DFT results

Task: estimate the r²SCAN+rVV10 result for Ba5GaI4 (space group I4/m, #87).
Answer: shear modulus 10 GPa and Young's modulus 26 GPa

Q: What does r²SCAN give for χ-WCo3?
A: The shear modulus is 133 GPa and the Young's modulus is 340 GPa.

Q: What does r²SCAN+U give for Sr7YCu8O16 (space group I4/mmm, #139)?
A: The shear modulus is 71 GPa and the Young's modulus is 179 GPa.

Q: What does r²SCAN give for MnAl2Si (space group P42/mnm, #136)?
A: The shear modulus is 90 GPa and the Young's modulus is 219 GPa.

Task: estimate the r²SCAN result for Ba2Al7Si (space group P4mm, #99).
Answer: shear modulus 41 GPa and Young's modulus 98 GPa

Task: estimate the r²SCAN result for Sc2Ni15Cu2 (space group R-3m).
Answer: shear modulus 80 GPa and Young's modulus 209 GPa

Q: What does r²SCAN give for LaCu8Al4 (space group I4/mmm, #139)?
A: The shear modulus is 56 GPa and the Young's modulus is 145 GPa.

Q: What does r²SCAN give for Sr3Fe2TeO9 (space group P-3m1, #164)?
A: The shear modulus is 76 GPa and the Young's modulus is 195 GPa.

Q: What does r²SCAN+rVV10 give for Ba2In2Bi3 (space group C2/m, #12)?
A: The shear modulus is 13 GPa and the Young's modulus is 35 GPa.

Q: What does r²SCAN+rVV10 give for Sn2SeS (space group Pmn21, #31)?
A: The shear modulus is 21 GPa and the Young's modulus is 52 GPa.

Task: estimate the r²SCAN result for Cu3In3O8 (space group C2/m, #12).
Answer: shear modulus 42 GPa and Young's modulus 116 GPa

Task: estimate the r²SCAN+rVV10 result for HgTeI (space group C2/m, #12).
Answer: shear modulus 8 GPa and Young's modulus 20 GPa

Q: What does r²SCAN give for Li2Cd3O4 (space group R-3m, #166)?
A: The shear modulus is 54 GPa and the Young's modulus is 142 GPa.

Task: estimate the r²SCAN result for Cu2ZnSnSe2S2 (space group Fmm2).
Answer: shear modulus 29 GPa and Young's modulus 77 GPa

Q: What does r²SCAN+rVV10 give for Sc3AsS2 (space group Immm, #71)?
A: The shear modulus is 64 GPa and the Young's modulus is 159 GPa.

Q: What does r²SCAN+rVV10 give for Ga2SeO6 (space group P42/mnm, #136)?
A: The shear modulus is 112 GPa and the Young's modulus is 288 GPa.